* AlTi₃ (Fmmm): SCAN computed bandgap energy 0.00 eV [observed: AlTi3 (P63/mmc): band gap = 0 eV (metallic, no gap)]